Hf3O8Sn (P2) / DFT (PBEsol) / ΔE_mix vs. Pbcn SnO2 and Pbcn HfO2 9.818 meV per atom